DFT results

## Fe2Sb3Te in Pm, monoclinic, 121Sb Mössbauer spectrum
r2SCAN results
mean isomer shift against InSb: -0.46 mm/s

## LaRhPt4 in Cmmm, orthorhombic
r2SCAN results
bulk modulus: 194 GPa

## NaTcBr5 in C2/c, monoclinic
r2SCAN+rVV10 results
electron mass (along c): 0.52 m_e
electron mass (normal to the bc plane): 23 m_e

## CaCuMg14O16 in Pmmm, orthorhombic
r2SCAN results
nearest neighbours (Cu–O): 1.95 Å
nearest neighbours (Mg–O): 2.03 Å
nearest neighbours (Ca–O): 2.13 Å

## PtAuF6 in P-1
r2SCAN results
magnetic moment: 0.00 μB per atom

## BaLa5S6 in C2/m, monoclinic
r2SCAN+rVV10 results
formation energy: -2.43 eV per atom

## KMnSbSe3 in P2_1/m, monoclinic
r2SCAN results
Curie Weiss temperature: -1040 K

## RbLi(NO3)2 in C2/c, monoclinic
r2SCAN shifted to the HSE06 gap results
onset of direct absorption at 1 per μm: 5.54 eV
calculated onset above band gap: 0.21 eV
onset of direct absorption at 10 per μm: 6.63 eV
direct absorption at 589 nm: 0.00 per μm
efficiency of an ideal solar cell 0.5 μm thick by direct absorption: 0.0 %

## Nb2PdSe4S2 in C2/m, monoclinic
r2SCAN+rVV10 results
formation energy: -0.87 eV per atom

## V4Ni2P3 in Amm2
r2SCAN results
states at the Fermi level per eV per atom of its element (V 3d): 0.76
states at the Fermi level per eV per atom of its element (Ni 3d): 0.29
states at the Fermi level per eV per atom of its element (P 3p): 0.074

## Sc11Pd4Zn9 in Cmmm, orthorhombic
r2SCAN results
formation energy: -0.56 eV per atom

## RbFeCl3·2H2O in Pcca, orthorhombic
r2SCAN+U shifted to the HSE06 gap results
refractive index at long wavelengths: 1.66
electronic permittivity: 2.74
refractive index at 589 nm: 1.68
birefringence at long wavelengths: 0.063
birefringence at 589 nm: 0.067
Abbe number: 45